Simulation summary

formula & symmetry & system & theory & remark & energy of formation [eV] \\
\hline
CuI$_2$O$_6$ & P2$_1$/m & neutral oxygen vacancy (site 3 of 4), 36-atom supercell, elemental reference states & HSE06+D3(BJ) & doubtful: it includes the strain energy of another functional's geometry & 1.95 \\
Ag2SnSe3 & Fdd2 & neutral Ag vacancy (site 2 of 3), 24-atom cell, from the pure elements & BLYP+D3(BJ) & doubtful: it includes the strain energy of another functional's geometry & -0.03 \\
MgZnSe2 & Cm & neutral Se vacancy (next to 4 Zn), under +0.8% of biaxial strain in the (10-10) plane ({211} on the underlying cubic axes), 32-atom cell, from the pure elements & DFT-LDA & doubtful: it includes the strain energy of another functional's geometry & 3.76 \\
Mg$_3$Cd$_3$Zn$_2$S$_8$ & P$\bar{4}$ & neutral zinc vacancy (site 2 of 2), 32-atom supercell, elemental reference states & WC & doubtful: it includes the strain energy of another functional's geometry & 4.59 \\
Y$_2$O$_2$BrI & P4mm & neutral bromine vacancy, 48-atom supercell, elemental reference states & MS-B86bl & doubtful: it includes the strain energy of another functional's geometry & 3.64 \\
Ta$_6$GaSb & Pm$\bar{3}$ & neutral gallium vacancy, 32-atom supercell, elemental reference states & DFT (PBEsol) & - & 4.62 \\
CrIr2Zn & P4/mmm & neutral H interstitial, 32-atom cell, from the pure elements & HSE06 hybrid DFT & doubtful: it includes the strain energy of another functional's geometry & 0.22 \\
Y$_3$Pd$_{12}$Ag & P4/mmm & neutral yttrium vacancy (site 2 of 2), 32-atom supercell, elemental reference states & r2SCAN+rVV10 & - & 5.49 \\